Computed values

## amorphous TiO2 film surface with an areal OH density of 4.1/nm², TiCl4 adsorbed on a full inhibitor layer of acetylacetone (enol) (bound by Hacac + OH* → C5H7O2* + H2O; 2.0 per nm²), 1.46 nm² cell
rev-vdW-DF2//r²SCAN+rVV10 results
remark: not checked against measurements; one patch of a glass that a learned potential made
adsorption energy of the intact molecule, negative when bound: -0.91 eV

## clean Cu(111), reaction C4H3S* + H2 → thiophene + H* at a full inhibitor layer of thiophene (bound by thiophene → C4H3S* + ½ H2; 4.7 per nm²), 1.48 nm² cell
optB88-vdW//r²SCAN+rVV10 results
remark: r2SCAN+rVV10 missed its lab check on layers' densities and losses
ΔE‡ (from the adsorbed state): 1.25 eV
transition-state energy relative to the separated reactants: 1.18 eV
energy of the adsorbed products relative to the separated reactants: -0.74 eV
energy of the separated products relative to the separated reactants: 0.02 eV
ΔE, separated reactants → separated products, annealed surface: -0.10 eV
energy required to desorb the gaseous product: 0.77 eV